Task: estimate the r2SCAN+rVV10 on rev-vdW-DF2 geometries result for an ordered monolayer of the alkyne C6H10 (R-C≡CH → RCC* + ½ H2, R = butyl) on uncoated RuAl(110) substrate (remark: not checked against measurements; r2SCAN+rVV10's magnetism here may be an artefact; a small difference, which magnifies errors).
Answer: energy change per molecule added on taking the packing density from 3.19 to 3.99 per nm² (negative if energy is released) -3.3 eV and energy change per molecule added on taking the packing density from 3.99 to 5.32 per nm² (negative if energy is released) -1.9 eV

Task: estimate the PBEsol (partly with r2SCAN force constants) + T-matrix result for Se on C's site in 3C-SiC (F-43m) (charge +2) (remark: not checked against measurements; the defect's scattering is probably a little low; a charged defect's resonance can depend on the cell's size).
Answer: lowest resonance frequency in phonon scattering from the phase shifts, including broad resonances 5.0 THz

Task: estimate the RPBE//r2SCAN+rVV10 result for the reaction Al(CO)2* + 3 F* → Al vacancy + AlF3(CO)2(g) at a top Al atom (originally bonded to 5 F) on (11-20) surface of α-AlF3 (1.39 nm² slab cell) (remark: not checked against measurements; a state may be metastable).
Answer: energy change on desorption of the etch product 1.29 eV

Task: estimate the RPBE//rev-vdW-DF2 result for AlH(CH3)2Cl* → AlH(CH3)2* + Cl* on η2-CuAl(001) (Al/Cu-terminated, axis convention b < c < a).
Answer: activation energy (Ea) relative to the adsorbed reactant state 0.53 eV

Q: What does HSE06 give for an As vacancy near the interface of pseudomorphic In0.5Ga0.5As on InP(001) (3.7 Å into the In0.5Ga0.5As from interface 1, at a site bonded to 2 Ga + 2 In) (remark: one site in one model; one charge is only metastable; this method missed its lab check; includes rebonding)?
A: The vertical CTL from q = +2 to q = +1 with respect to the In0.5Ga0.5As VBM is 0.16 eV, the relaxation energy after the vertical transition from charge +2 to +1 is 0.70 eV and the ΔQ (+2/+1) is 8.3 amu^½ Å.

Task: estimate the r2SCAN-D4//ωB97X-D3(BJ) result for the gas-phase conversion of TiFI3 to TiF2I2 via protonolysis by HF with release of HI (remark: the same calculation in ωB97M-V missed its lab check on transition metals' reaction enthalpies).
Answer: heat of reaction ΔH at 298 K -38.8 kJ mol⁻¹

Q: What does TASK on r2SCAN geometries give for F-43m GaP with [Ge_P] = 1.5×10²¹ cm⁻³ (6.25% of P sites) (periodically repeated neutral dopants, lattice constants fixed at the undoped r2SCAN values, no SOC) (remark: not checked against measurements)?
A: The valence band maximum relative to the Fermi level is 0.288 eV and the depth of EF below the CB edge is 2.405 eV.

Q: What does PBEsol on HSE06 geometries give for the point defect Tc_Mg in cubic MgO (Fm-3m, cubic) (charge +1, spin 1, about D4h symmetry, nucleus: Mg with 6 O at 2.07 to 2.14 Å, 3.02 Å from the atom with the most spin, mean of 8 alike) (remark: the isotropic part lacks core polarization)?
A: The isotropic part of the ²⁵Mg hyperfine tensor is -0.97 MHz and the ²⁵Mg axial hyperfine parameter b (A∥ = a + 2b) is -0.17 MHz.

Q: What does r2SCAN+rVV10 give for perovskite-type BaTiO3 in which lead replaces 2 of the barium atoms in 8 formula units (one special quasirandom structure, stress-free) (remark: not checked against measurements)?
A: The E_form from 0.75 perovskite-type BaTiO3 and 0.25 perovskite-type PbTiO3 is 16.0 meV per formula unit.

Q: What does r2SCAN give for a regular O atom near the interface of SiO2 on 4H-SiC(1-100) (1.3 Å into the amorphous SiO2 from interface 2, total charge +1, reaction: H in a bond of the channel → H on the interface's O) (remark: one path at one site in one model; the bonds that change differ from those named; not checked against measurements)?
A: The forward reaction barrier is 0.93 eV, the reverse barrier is 1.67 eV and the energy of the final state relative to the initial state is -0.74 eV.

Q: What does ωB97M-V/SMD//B3LYP-D4 give for the fourth transition state in the aqueous cleavage of the Si-O bond of SiF3-OSn(OH)3 (a cluster model of a silicate of Sn) by F⁻ (3 further explicit waters, etchant at 1 mol/L, associative path; at this point: H transfer)?
A: The Wiberg bond order (WBO) of the silicon–oxygen bond to the leaving group is 0.47, the intrinsic atomic orbital partial charge on the central silicon atom is 1.98 e and the partial charge on the leaving oxygen from intrinsic atomic orbital analysis is -0.84 e.

Q: What does RPBE on rescaled rev-vdW-DF2 geometries give for C/Al3Ti(110) (Al-terminated surface) (C at 1.4 at./nm², strongest binding site) (remark: the same calculation in rev-vdW-DF2 missed its lab check on pure metals)?
A: The C adsorption energy relative to gas-phase CH4 − 2 H2 (negative = exothermic) is 2.54 eV.